compound & space group & system & functional & remark & workfunction [eV] \\
\hline
cubic RuRhAlSi(110) & No. 216 & 4.2-Å-thick slab & DFT (LDA) & - & 5.11 \\
tetragonal Fe$_3$Pt$_2$Ni(101) & No. 123 & 10.3-Å-thick slab & vdW-DF-cx & - & 4.36 \\
orthorhombic Ta$_2$CN(110) & No. 36 & 12.4-Å-thick slab & HSE03 & - & 2.89 \\
L12 Pt$_3$In(311) & - & 4.8-Å-thick slab & DFT-PBEsol & - & 4.90 \\
hexagonal Mg$_2$Ga(10$\bar{1}$1) & No. 194 & 10.6-Å-thick slab & v2-sregTM & doubtful & 3.88 \\
Ru2GeSn & P4/mmm & (110) surface, 6.5 Å film & DFT-HSE06 & - & 4.67 \\
tetragonal Fe$_2$PdNi(100) & No. 139 & 7.2-Å-thick slab & DFT-PBEsol & - & 4.67 \\
tetragonal HfTiMoCu(110) & No. 99 & 9.1-Å-thick slab & DFT-PBEsol & - & 4.44 \\
tetragonal Rh$_2$ZnIn$_5$(001) & No. 84 & 10.7-Å-thick slab & vdW-DF3-opt2 & - & 4.43 \\
BaAuNiSn$_2$ & - & (100)-oriented film, around 9 Å in thickness, indices relative to the ordered structure's axes, outermost Sn exchanged for Si & DFT-HSE06 & - & 3.74 \\
hexagonal V$_4$AuSiC$_2$(11$\bar{2}$0) & No. 187 & 7.3-Å-thick slab & DFT-HSE06 & - & 4.03 \\
tetragonal VIr$_8$(100) & No. 139 & 8.1-Å-thick slab & HSEsol & - & 4.72 \\
monoclinic Ni$_3$GeSi$_2$(100) & No. 11 & 11.4-Å-thick slab & rev-vdW-DF2 & - & 4.92 \\
CsCdAs & - & (100) film, about 9 Å thick (on the ordered crystal's own axes), with Bi for the outermost As & DFT (LDA) & - & 2.67 \\
tetragonal YPd$_3$Au$_4$(100) & No. 139 & 6.1-Å-thick slab & DFT-PBEsol & - & 4.72 \\
orthorhombic HoSI & No. 59 & freestanding sheet, 1-layer & rVV10 & - & 6.26 \\